Simulation summary

r2SCAN+rVV10 predicts that C12H6N4 (P-1, no. 2) has a C 2p electron count per atom (filled states) of 2.7, a normalized first moment of the occupied C 2p projected density of states about the VBM of -4.78 eV, a H 1s electron count per atom (filled states) of 0.7, a normalized first moment of the occupied H 1s projected density of states about the VBM of -5.70 eV, a N 2p electron count per atom (filled states) of 3.6 and a normalized first moment of the occupied N 2p projected density of states about the VBM of -2.79 eV.